When ScYGaN3 (P3m1) is calculated with PBEsol, the long-wavelength refractive index (mean over directions) is 3.133.
When half-Heusler TiCoSb (F-43m) (+1.2% biaxial strain in the (001) plane) is calculated with PBEsol, the long-wavelength refractive index (mean over directions) is 4.485.
We ran PBEsol on Cu2SiO3 (Cmc2_1) and found that its long-wavelength refractive index (mean over directions) is 2.186.
When Ca2AsI (R-3m) is calculated with PBEsol, the long-wavelength refractive index (mean over directions) is 2.564.